{"formula": "GaCl3 + NH3 dissociation channel of the isolated GaCl3(NH3) molecule", "xc": "CCSD(T)//ωB97X-D3(BJ)", "remark": "not checked against measurements", "bond dissociation energy at 0 K [eV]": 1.32}
{"formula": "gas-phase dissociation Hf(EtCp)(NMe2) → Hf(NMe2) + EtCp", "xc": "PBE0-D3(BJ)//ωB97X-D3(BJ)", "remark": "not checked against measurements", "bond dissociation energy at 0 K [eV]": 4.12}
{"formula": "F atom loss from gaseous NbF4Cl to form NbF3Cl", "xc": "PBE0-D3(BJ)//ωB97X-D3(BJ)", "remark": "not checked against measurements", "bond dissociation energy at 0 K [eV]": 4.99}
{"formula": "Cl atom loss from gaseous CCl2I2 to form CClI2", "xc": "PBE0-D3(BJ)//ωB97X-D3(BJ)", "remark": "not checked against measurements", "bond dissociation energy at 0 K [eV]": 2.73}
{"formula": "H atom loss from gaseous ZnH(OH) to form Zn(OH)", "xc": "r2SCAN-D4//ωB97X-D3(BJ)", "remark": "not checked against measurements", "bond dissociation energy at 0 K [eV]": 3.40}
{"formula": "gas-phase dissociation GaH2(NEtMe) → GaH(NEtMe) + H", "xc": "r2SCAN-D4//ωB97X-D3(BJ)", "remark": "not checked against measurements", "bond dissociation energy at 0 K [eV]": 3.35}
{"formula": "O atom loss from gaseous N2O to form N2", "case": "parent molecule: nitrous oxide", "xc": "B2GP-PLYP-D3(BJ)//ωB97X-D3(BJ)", "remark": "not checked against measurements", "bond dissociation energy at 0 K [eV]": 1.70}
{"formula": "Cl atom loss from gaseous SiHFCl2 to form SiHFCl", "xc": "PBE0-D3(BJ)//ωB97X-D3(BJ)", "remark": "not checked against measurements", "bond dissociation energy at 0 K [eV]": 4.76}
{"formula": "gas-phase dissociation AlCl2(OMe) → AlCl(OMe) + Cl", "xc": "r2SCAN-D4//ωB97X-D3(BJ)", "remark": "not checked against measurements", "bond dissociation energy at 0 K [eV]": 4.94}
{"formula": "gas-phase dissociation C6H6 → Ph + H", "case": "parent molecule: benzene", "xc": "PBE0-D3(BJ)//ωB97X-D3(BJ)", "remark": "not checked against measurements", "bond dissociation energy at 0 K [eV]": 4.65}
{"formula": "gas-phase dissociation Rh(MeCp)(C4H6) → Rh(C4H6) + MeCp", "case": "ligand: butadiene", "xc": "ωB97M-V//ωB97X-D3(BJ)", "remark": "not checked against measurements", "bond dissociation energy at 0 K [eV]": 4.23}
{"formula": "F atom loss from gaseous GeHF2 to form GeHF", "xc": "r2SCAN-D4//ωB97X-D3(BJ)", "remark": "not checked against measurements", "bond dissociation energy at 0 K [eV]": 4.05}
{"formula": "gas-phase dissociation SnCl3(OEt) → SnCl3 + OEt", "xc": "r2SCAN-D4//ωB97X-D3(BJ)", "remark": "not checked against measurements; a structure keeps a stray imaginary mode", "bond dissociation energy at 0 K [eV]": 2.80}
{"formula": "gas-phase dissociation AlMeI2 → AlMeI + I", "xc": "PBE0-D3(BJ)//ωB97X-D3(BJ)", "remark": "not checked against measurements", "bond dissociation energy at 0 K [eV]": 3.49}
{"formula": "O atom loss from gaseous ReOBr to form ReBr", "xc": "CCSD(T)//ωB97X-D3(BJ)", "remark": "not checked against measurements; some of this molecule's thresholds have a large triples correction; includes a large, rough spin-orbit shift; a ground state's spin is unsure", "bond dissociation energy at 0 K [eV]": 6.64}
{"formula": "gas-phase dissociation SeHPh → SePh + H", "xc": "PBE0-D3(BJ)//ωB97X-D3(BJ)", "remark": "not checked against measurements", "bond dissociation energy at 0 K [eV]": 2.95}
{"formula": "gas-phase dissociation ZnMe2(py) → ZnMe2 + pyridine", "case": "py: pyridine", "xc": "r2SCAN-D4//ωB97X-D3(BJ)", "remark": "not checked against measurements", "bond dissociation energy at 0 K [eV]": 0.40}
{"formula": "Cl atom loss from gaseous TiH3Cl to form TiH3", "xc": "CCSD(T)//ωB97X-D3(BJ)", "remark": "not checked against measurements", "bond dissociation energy at 0 K [eV]": 4.56}
{"formula": "VO + OH dissociation channel of the isolated VO(OH) molecule", "xc": "ωB97M-V//ωB97X-D3(BJ)", "remark": "not checked against measurements", "bond dissociation energy at 0 K [eV]": 4.56}
{"formula": "gas-phase dissociation c-C3H6 → C3H5 (SMILES [CH]1CC1) + H", "case": "parent molecule: cyclopropane", "xc": "PBE0-D3(BJ)//ωB97X-D3(BJ)", "remark": "not checked against measurements", "bond dissociation energy at 0 K [eV]": 4.44}
{"formula": "I atom loss from gaseous GeH2I2 to form GeH2I", "xc": "PBE0-D3(BJ)//ωB97X-D3(BJ)", "remark": "not checked against measurements", "bond dissociation energy at 0 K [eV]": 2.72}
{"formula": "the gas-phase dissociation TaF2(NH2) → TaF(NH2) + F", "xc": "CCSD(T)//ωB97X-D3(BJ)", "remark": "not checked against measurements; a ground state's spin is unsure", "bond dissociation energy at 0 K [eV]": 6.56}
{"formula": "Cl atom loss from gaseous GeCl2Br to form GeClBr", "xc": "r2SCAN-D4//ωB97X-D3(BJ)", "remark": "not checked against measurements", "bond dissociation energy at 0 K [eV]": 2.17}
{"formula": "gas-phase dissociation AlMe2(OEt) → AlMe(OEt) + CH3", "xc": "ωB97M-V//ωB97X-D3(BJ)", "remark": "not checked against measurements", "bond dissociation energy at 0 K [eV]": 3.63}